{"formula": "wurtzite-derived orthorhombic zinc tin nitride", "sg": "Pna2_1", "xc": "hybrid DFT (HSE06)", "computed bandgap [eV]": 1.34}
{"formula": "AlCrO3", "sg": "R-3", "xc": "r2SCAN+U", "volumetric mass density [g cm⁻³]": 4.62, "signed distance to the hull of all other phases (positive above) [meV per atom]": 12}